Computed values

Within PBEsol on HSE06 geometries, interstitial silicon in 4H-carborundum (4H polytype, charge +1, spin 1/2, about C1 symmetry, nucleus: C with 4 Si at 1.87 to 1.90 Å, 6.64 Å from the atom with the most spin) (remark: this charge is never the stable one; probably depends on the cell's size; sensitive to the k-mesh; rough, as it's sensitive to the k-mesh) is found to have an isotropic ¹³C hyperfine coupling constant of 28.3 MHz and an anisotropic ¹³C HFC A_aniso (A∥ = A_iso + 2A_aniso) of -0.27 MHz.
Within hybrid DFT (HSE06), Mg on C's site next to interstitial H in C in Fd-3m (charge 0, spin 1/2, about Cs symmetry, nucleus: C with 4 C at 1.52 to 1.55 Å, 2.27 Å from the atom with the most spin, mean of 4 alike) is found to have an isotropic ¹³C hyperfine coupling constant of 21.6 MHz, an anisotropic ¹³C HFC A_aniso (A∥ = A_iso + 2A_aniso) of 3.95 MHz, a Voronoi spin population of the atom of 0.028 electrons, an integrated s spin density inside the atomic PAW sphere of 0.004 electrons and a p contribution to the site's PAW-sphere spin magnetisation of 0.019 electrons.
Within PBEsol on HSE06 geometries, a carbon-on-boron substitution neighboring the nitrogen vacancy in c-boron nitride (charge +1, spin 1/2, about C3v symmetry, nucleus: C with 3 N at 1.47 Å, part of the defect and with the most spin) is found to have an isotropic ¹³C hyperfine coupling constant of 339 MHz, an anisotropic ¹³C HFC A_aniso (A∥ = A_iso + 2A_aniso) of 56.5 MHz and a Voronoi spin population of the atom of 0.508 electrons.
A carbon-on-oxygen substitution neighboring a chlorine-on-oxygen substitution in monoclinic gallia (charge 0, spin 1/2, on the O site with 3 Ga at a mean 1.91 Å and the O site with 4 Ga at a mean 2.01 Å, about Cs symmetry, nucleus: C with 4 Ga at 1.91 to 2.19 Å, part of the defect and with the most spin) was studied in PBEsol on HSE06 geometries (remark: this charge is never the stable one), where its isotropic ¹³C hyperfine coupling constant equals 47.7 MHz, its anisotropic ¹³C HFC A_aniso (A∥ = A_iso + 2A_aniso) equals 53.0 MHz and its Voronoi spin population of the atom equals 0.603 electrons.